[HSE06-D3(BJ)//r2SCAN+rVV10 with a ωB97M-V cluster correction] β-Si₃N₄(0001) with a mixed termination of 6.0 NH₂ nm⁻² and 6.0 NH nm⁻², etch step (*N)2(*NH)SiBr + H2O(g) → (*N)2(*NH)Si(OH) + HBr(g) (H2O replacing Br), cell area 1.50 nm² (remark: not checked against measurements): adsorption energy of the pre-reaction complex (negative if exothermic) = -0.47 eV, E_rxn (non-interacting products minus non-interacting reactants) = 0.11 eV, energy change on forming the adsorbed products from the separated reactants = -0.31 eV
[r2SCAN+rVV10] clean Si(111)-2×2 adatom surface, reaction GeH3C4H9(g) → GeH2C4H9* + H* (dissociative adsorption; GeH2C4H9 goes to the Si adatom and H to the Si rest atom) at an adatom and the nearest rest atom (bare Si and bare Si), 1.54 nm² supercell (remark: not checked against measurements): precursor-state adsorption energy before reaction (negative = bound) = -0.54 eV, ΔE_rxn from the separated reactants to the product = -2.20 eV
[HSE06-D3(BJ)//r2SCAN+rVV10] (2×1) Ge(100) with one hydrogen atom chemisorbed on each atom of the surface dimers, etch step (*Ge)2(*GeH)Ge(NH2) + H2O(g) → (*Ge)2Ge(NH2)(OH) + *GeH2 (H2O breaking the Ge-Ge dimer bond), cell area 1.28 nm² (remark: not checked against measurements): adsorption energy of the pre-reaction complex (negative if exothermic) = -0.40 eV, reaction energy ΔEr (product relative to isolated reactants) = -0.05 eV
[rev-vdW-DF2//r2SCAN+rVV10] α-cristobalite SiO₂(101) slab with 4.9 single Si–OH groups per square nanometer of surface, reaction B-O-H* + InMe3 → B-O-InMe2* + CH4 (next cycle's ligand exchange; following O-H* + BCl3 → O-BCl2* + HCl and then O-BCl2* + H2O → O-BCl(OH)* + HCl and then O-BCl(OH)* + H2O → O-B(OH)2* + HCl; the grafted B is bonded to one O of the surface), cell area 1.63 nm² (remark: not checked against measurements): energy of adsorption of the unreacted species (exothermic taken as negative) = -0.69 eV, ΔE_rxn (separated reactants → separated products, best site found) = -1.82 eV
[rev-vdW-DF2//r2SCAN+rVV10] clean GaAs(111)B-2×2, reaction PH2C(CH3)3(g) → PHC(CH3)3* + H* (dissociative adsorption) at two atoms of one trimer (bare As and bare As), 1.66 nm² cell (remark: not checked against measurements): precursor-state adsorption energy before reaction (negative = bound) = -0.41 eV, ΔE_rxn from the separated reactants to the product = 0.05 eV
[r2SCAN+rVV10] chlorinated α-Al₂O₃(0001) (terminal Cl: 5.1 nm⁻², bridging OH: 5.1 nm⁻²), etch step *AlCl + HCl(g) → *AlCl-Cl + H (on 1 O) (HCl splitting its H-Cl bond), cell area 1.37 nm² (remark: not checked against measurements): adsorption energy of the pre-reaction complex (negative if exothermic) = -0.20 eV, reaction energy ΔEr (product relative to isolated reactants) = -0.06 eV, energy of the same dissociation relative to the separated reactants, product in its lowest-energy structure found even if bonded otherwise than in the equation = -0.18 eV
[RPBE//r2SCAN+rVV10] bare monoclinic ZrO2(-111), reaction SiH(NMe2)3 → SiH(NMe2)2* + NMe2* (dissociative adsorption), 1.33 nm² cell (remark: not checked against measurements): energy of adsorption of the unreacted species (exothermic taken as negative) = 0.78 eV, ΔE_rxn (separated reactants → product) = 0.62 eV, ΔE from the isolated reactants to the product at the lowest-energy site found = -0.29 eV
[rev-vdW-DF2//r2SCAN+rVV10] bare InAs(110), etch step PF3(g) → F (on 1 In) + PF2 (on 1 As) (PF3 breaking its P-F bond), 1.57 nm² cell (remark: not checked against measurements): adsorption energy of the pre-reaction complex (negative if exothermic) = -0.31 eV, reaction energy ΔEr (product relative to isolated reactants) = 0.04 eV
[ωB97M-V//r2SCAN+rVV10] hydroxylated m-HfO₂(-111) (2.3 terminal OH nm⁻², 2.3 bridging OH nm⁻²), reaction O-H* + W(NtBu)2(NMe2)2 → O-W(NtBu)2(NMe2)* + HNMe2 (first ligand exchange), 1.31 nm² supercell (remark: not checked against measurements): precursor-state adsorption energy before reaction (negative = bound) = -2.19 eV, reaction energy with both reactants and products at infinite separation = -0.95 eV, reaction energy ΔE, separated reactants → separated products, at the most favorable site found = -2.87 eV, pre-desorption reaction energy, from separated reactants to adsorbed products = -1.98 eV, energy of desorption of the gaseous product = 1.04 eV
[r2SCAN+rVV10] clean AlN(11-20) slab, reaction GaCl3(g) → GaCl2* + Cl* (dissociative adsorption; GaCl2 goes to the Al atom and Cl to the N atom) at two bonded surface atoms (bare Al and bare N), cell area 1.07 nm² (remark: not checked against measurements): energy of adsorption of the unreacted species (exothermic taken as negative) = -3.59 eV
[r2SCAN+rVV10] hydroxylated wz-ZnO(0001) with 5.6 bridging OH per nm², reaction O-In(NMe2)2* + H2O → O-In(NMe2)(OH)* + HNMe2 (co-reactant's ligand exchange; following O-H* + In(NMe2)3 → O-In(NMe2)2* + HNMe2; the grafted In is bonded to one O and one OH of the surface), 1.08 nm² supercell (remark: not checked against measurements; the polar slab has an unscreened field; the reference surface relaxed to a lower form): precursor-state adsorption energy before reaction (negative = bound) = -1.24 eV, reaction energy with both reactants and products at infinite separation = 0.03 eV, reaction energy ΔE, separated reactants → separated products, at the most favorable site found = -0.39 eV, pre-desorption reaction energy, from separated reactants to adsorbed products = -1.33 eV, energy of desorption of the gaseous product = 1.36 eV
[r2SCAN+rVV10] adsorbate-free GaN(10-10), reaction GeH4(g) → GeH3* + H* (dissociative adsorption; GeH3 goes to the N atom and H to the Ga atom) at two top atoms that face each other across a trough (bare Ga and bare N), 1.32 nm² supercell (remark: not checked against measurements): precursor-state adsorption energy before reaction (negative = bound) = -0.50 eV, ΔE_rxn from the separated reactants to the product = -1.36 eV, reaction energy relative to the separated reactants, product at the best site found = -1.79 eV